We ran DFT (LDA) on Pb2ZrTiO6 in No. 25 (uniaxial [001] strain of -2%) and found that its calculated band-gap energy is 2.24 eV.
When Ti4GeSi in P-6m2 is calculated with MACE-MPA-0 (machine-learned potential), the ΔEf is -0.58 eV per atom.
When CsKGe2Br6 in No. 6 (uniaxial [100] strain of -2%) is calculated with DFT (r2SCAN), the E_strain is 0.838 meV atom⁻¹ and the tension-positive uniaxial stress is -0.352 GPa.
We ran optB88-vdW on GaAlBP3 in No. 186 and found that its mean density of states in a window of roughly ±0.4 eV centred on EF is 0.343 states/eV per atom.